When α-molybdenum trioxide [Pnma, no. 62] (compare: structure) is calculated with PBEsol against the same structure, the ΔE (PBEsol) with respect to the trial's reported lower-lying structure is 38 meV/atom.